Calculated properties

HSE06 predicts that Cr1 Li1 Se2 (P-3m1) has a computed energy band gap of 1.42 eV. HSE06 gives In2 S1 Se1 (R3m) a computed energy band gap of 1.27 eV.